crystal & symmetry & case & functional & remark & result \\
\hline
CrMoN2 & Pmma & - & PBE & doubtful: it includes the strain energy of another functional's geometry & energy relative to the Cm ordering 21.32 meV per atom \\
AgCl3Cu2 & I-4m2 & - & GFN1-xTB (tight binding) & - & conduction-band effective mass 0.60 m_e \\
Ba2BiTaO6 & R-3 & -2% biaxial strain in the (0001) plane & PBEsol & - & E_strained − E_unstrained 9.039 meV per atom; average in-plane stress (σxx + σyy)/2 (tensile > 0) -4.567 GPa \\
ordered Ge0.125Si0.875C & P3m1 & uniaxial [0001] strain of -0.75% & HSE06@PBE & - & calculated smallest valence-to-conduction band gap at the same k-point 4.319 eV \\